1. Al2BP3 in No. 119: RPBE atomic volume 17.9 Å³/atom